{"formula": "alpha-quartz SiO2", "case": "Ge–Zr complex (Ge_Si–Zr_Si), charge -1, spin 1/2, about C1 symmetry, nucleus: O with 1 Si at 1.59 Å and 1 Ge at 1.83 Å, 1.83 Å from the atom with the most spin", "xc": "r2SCAN on HSE06 geometries", "remark": "a lower, rearranged state exists", "electric quadrupole interaction constant eQV_zz/h of O-17 [MHz]": -4.44, "spin density integrated over the atom's Voronoi cell [electrons]": 0.133}
{"formula": "dangling bond on an In atom bonded to two P and one O, close to the interface of In-terminated InP(001) with HfO2", "case": "in InP, 1.0 Å from the lower cation-terminated InP(001)/HfO2 interface (no. 2)", "xc": "hybrid DFT (HSE06)", "remark": "one site in one model; one charge is only metastable; the carrier is trapped on other atoms nearby; this method failed its lab check on Si and SiC", "energy of the +1/0 transition level relative to the valence-band edge of InP [eV]": 1.88, "energy of the +1/-1 transition level relative to the valence-band edge of InP [eV]": 1.80, "energy of the 0/-1 transition level relative to the valence-band edge of InP [eV]": 1.71}
{"formula": "HF-mediated Si–O bond scission in the SiO2 model cluster SiF3-OSi(OH)3 in water", "case": "2 additional explicit water molecules, 1 M etchant, associative mechanism", "xc": "ωB97M-V/SMD//B3LYP-D4", "remark": "this method missed its lab check; the change with temperature is unreliable", "ΔG‡ at 80 °C (maximum rise in G from the reactants or any prior minimum) [kJ/mol]": 49.0, "log10 of the pseudo-first-order Eyring rate constant per bond in s⁻¹ at 80 °C and 1 mol/L etchant": 5.6}
{"formula": "Al(C2H5)2Br* → Al(C2H5)2* + Br* step on Al-terminated D0₂₃-ZrAl3(110)", "xc": "rev-vdW-DF2", "remark": "this method missed its lab check; a reactant or product has no intact minimum", "E_a from the adsorbed reactant [eV]": 0.03, "energy of the activated complex relative to the reactant in the gas phase [eV]": -1.66}
{"formula": "Re", "sg": "P6_3/mmc, no. 194", "case": "Os_Re at the (0001) I2 stacking fault", "xc": "DFT (r2SCAN)", "remark": "this method missed its lab check", "Δγ per 1% of sites (dilute random solution estimate) [mJ/m²]": 12.6}
{"formula": "reaction Ru(acac)3* → Ru(acac)2* + acac* on Al-terminated RuAl(100) precovered with 1.9 CH3CH(CH2)CH3 per nm²", "case": "1.61 nm² cell, acac: acetylacetonate", "xc": "harmonic transition-state theory on RPBE//rev-vdW-DF2", "remark": "a lower path may have been missed; any barrier to entering the layer is left out; no saddle, and the path may rise further; may be too fast, as any rise to the separated fragments isn't counted", "log₁₀ of the reaction probability per gas-surface collision at 300 °C, without blocking by the layer": -14.0}
{"formula": "a-InZnO (In:Zn = 5:1)", "case": "O atom (bonded to 4 In at 2.10 to 2.55 Å), defect-free, melt-quenched sample 3", "xc": "DFT (r2SCAN)", "remark": "such values missed their lab check; a learned potential made the glass", "electric quadrupole coupling constant C_Q of the O-17 nucleus [MHz]": 2.96, "electric-field-gradient (EFG) asymmetry η": 0.24}
{"formula": "clean (111) surface of iridium", "case": "C atom (in C8H20N2Si; bonded to N and 3 C; C-N 1.49 Å, C-C 1.53 Å) of reacted SiH2(NHtBu)2 (split into C8H20N2Si (on Ir) and 2 × H (on Ir)), surface coverage 0.63 nm⁻²", "xc": "r2SCAN ΔSCF on r2SCAN+rVV10 geometries", "remark": "not checked against measurements; other products may be lower", "initial-state part of the C 1s shift (relative to C bonded to N and 3 C in gaseous SiH2(NHtBu)2, after adding the adsorbate-free surface's work function) [eV]": 1.44}
{"formula": "wurtzite AlN", "sg": "P63mc", "case": "B on Al's site next to interstitial N, charge 0, spin 1/2, about Cs symmetry, nucleus: B with 4 N at 1.51 to 1.64 Å, part of the defect, 1.51 Å from the atom with the most spin", "xc": "r2SCAN on HSE06 geometries", "e²qQ/h for ¹¹B [MHz]": -0.51, "spin density integrated over the atom's Voronoi cell [electrons]": -0.005}
{"formula": "the reaction Hf(CH2)* → Hf* + CH2* on Si-terminated HfSi(210) (axes b < c < a)", "xc": "RPBE//rev-vdW-DF2", "E_a from the adsorbed reactant [eV]": 1.06}
{"formula": "4H-SiC", "case": "As–Cl complex (As_Si–Cl_C), 4H polytype, charge +1, spin 1/2, on the hexagonal site of C and the hexagonal site of Si, about Cs symmetry, nucleus: C with 4 Si at 1.86 to 1.89 Å, 4.39 Å from the atom with the most spin, mean of 2 alike", "xc": "PBEsol on HSE06 geometries", "isotropic HFCC for ¹³C [MHz]": 24.4, "dipolar ¹³C hyperfine coupling constant T (A∥ = a_iso + 2T) [MHz]": 0.90, "spin density integrated over the atom's Voronoi cell [electrons]": 0.013}
{"formula": "bare Co(0001)", "case": "surface Co atom (bonded to 9 Co, and to F of the adsorbate; level with the adsorbate-free surface's top heavy atom; one of 6 alike) beside the adsorbed product of the step WF5* → WF4* + F* (earlier: WF6 dissociates at its bond to F), coverage 1.19 per nm²", "xc": "RPBE ΔSCF on r2SCAN+rVV10 geometries", "remark": "its lab check passed, but had no case like this; the product may have lower forms; about the mean of a spin-split line", "Co 2p3/2 CLS relative to the substrate component [eV]": -0.20}